Computed values

zinc-blende cadmium selenide(110) slab
functional: DFT (r2SCAN)
valence band maximum below the vacuum level: 6.0 eV
observed: CdSe (wurtzite, P63mc): ionisation energy 6.62 eV ((110) face, photothreshold)

Ta4LiC4 (space group I4/m)
functional: DFT (PBEsol)
shear modulus μ: 138 GPa
modulus of elasticity in tension: 338 GPa

GeOF2 (space group P3121)
functional: hybrid DFT (HSE06)
net magnetic moment μ: 0.0 μB/atom

molybdenum triiodide (MoI3) (space group Pmmn), (011) facet
functional: r2SCAN+rVV10
valence band maximum below the vacuum level: 5.8 eV

VRu3C (space group Pm-3m)
functional: time-dependent r2SCAN
position of the main maximum of −Im(1/ε) in TD-DFT: 27.7 eV

CoCrB2O6(10-17) slab (space group R-3)
functional: r2SCAN+U
γ_surf: 1.3 J m-2

CoZn2Sn (space group P42/mnm)
functional: r2SCAN+rVV10
bulk modulus B: 101 GPa

Al4CuSc(001) slab (space group I4/mmm)
functional: DFT (r2SCAN)
γ_surf: 1.4 J m-2